Within PBEsol, Ti5C2N3 in R-3m (ε_biax = -3% in the (0001) plane, all other strains zero) is found to have a mean nearest-neighbor separation of 2.073 Å, a shortest Ti–neighbor distance in the first coordination shell of 2.063 Å and a maximum first-shell Ti–neighbour separation r_max of 2.091 Å.
Within PBE, Pd4GeSi in C2/m (at the lattice parameters of Ni4GeSi) is found to have a mean nearest-neighbor separation of 2.359 Å and a Pd-site bond distance averaged over the first neighbor shell of 2.565 Å.
intermetallic Fe2Co3Pt3 in P4mm (ε = +1% along [100], all other strain components zero) was studied in PBEsol, where its mean nearest-neighbor separation equals 2.516 Å, its shortest Fe–neighbor distance in the first coordination shell equals 2.453 Å and its maximum first-shell Fe–neighbour separation r_max equals 2.800 Å.
Mn2OSe in R-3m (at the lattice parameters of Fe2OSe) was studied in PBEsol, where its mean nearest-neighbor separation equals 2.234 Å and its mean bond length between the Mn site and its 3 nearest neighbours equals 2.145 Å.
Within PBEsol, AlInAsSb in Pmm2 (at the lattice parameters of AlInPSb) is found to have a mean nearest-neighbor separation of 2.535 Å and a mean bond length between the As site and its 4 nearest neighbours of 2.535 Å.
Within PBE, SnGe3Si2N8 in Pm (ε = +1.5% along [100], all other strain components zero) is found to have a mean nearest-neighbor separation of 1.818 Å and a shortest N–neighbor distance in the first coordination shell of 1.758 Å.
An atomically thin sheet of cadmium lead oxide (CdPbO2) (in-plane ε_xx = ε_yy = -2%) was studied in PBEsol, where its mean nearest-neighbor separation equals 2.201 Å, its separation of the outermost nuclei along the surface normal equals 1.803 Å, its shortest Pb–neighbor distance in the first coordination shell equals 2.334 Å and its maximum first-shell Pb–neighbour separation r_max equals 2.334 Å.
Within r2SCAN, fluorite-type tin dioxide (remark: doubtful) is found to have a mean nearest-neighbor separation of 2.194 Å, an a-axis length of 5.067 Å and a mean bond length between the Sn site and its 8 nearest neighbours of 2.194 Å.